Calculated properties

CaSrTl2Br6 (R3) by r2SCAN+rVV10 → mean Bader charge (Tl) 0.71 e, mean Bader charge (Sr) 1.59 e, mean Bader charge (Ca) 1.57 e, mean Bader charge (Br) -0.76 e
GaZnF6 (R-3) by DFT-r2SCAN → mean Bader charge (Zn) 1.76 e, mean Bader charge (Ga) 2.23 e, mean Bader charge (F) -0.66 e
ZnSeO4·H2O (C2/c) by DFT-r2SCAN → electron density of states mass 0.48 m_e, effective density of conduction states at 300 K 8.3e+18 per cm³, distance to the next conduction band 1.48 eV, hole mass 2.9 m_e, hole density of states mass 4.9 m_e, effective density of valence states at 300 K 2.8e+20 per cm³
GaTi4AsN2 (P-6m2) by DFT-r2SCAN → volume 12.9 Å³ per atom
SrPtP2O8 (C2/m) by DFT-r2SCAN → formation energy -2.21 eV per atom
MnTiGe (Pnma) by DFT-r2SCAN → volume 15.1 Å³ per atom
Au2PdMg8 (C2/m) by DFT-r2SCAN (remark: metallic, and in good metals electrons carry most of the heat) → bulk over shear modulus 2.25, longitudinal sound speed 4.24 km/s, transverse sound speed 2.24 km/s, mean sound speed 2.51 km/s, Debye temperature 278 K, minimum lattice thermal conductivity 0.68 W/(m K)
AuCu3Y2Ge4 (P-4m2) by DFT-r2SCAN → mean Bader basin volume (Y) 15.9 Å³, mean Bader basin volume (Cu) 14.7 Å³, mean Bader basin volume (Au) 22.3 Å³, mean Bader basin volume (Ge) 19.2 Å³